monoclinic HfO2(010) sandwiched between Mo(110) electrodes with 5.6 additional O atoms/nm², Mo atom (bonded to 1 H at 1.81 Å and 10 Mo at 2.61 to 3.28 Å; bonded to the added H; in the electrode's outer plane) at interstitial H (1.6 Å into the monoclinic HfO2(010) from the electrode's outer plane) in a stack by PBEsol ΔSCF on r²SCAN geometries (remark: atoms' shifts narrowly missed their lab check; one small model of the interface) -> EB(Mo 3d, with defect) − EB(Mo 3d, same atom without defect) 0.07 eV, Mo 3d ΔBE, initial-state part (with defect minus without, same atom) 0.01 eV, screening part of the defect-induced Mo 3d core-level shift (same atom, with vs. without the defect) 0.06 eV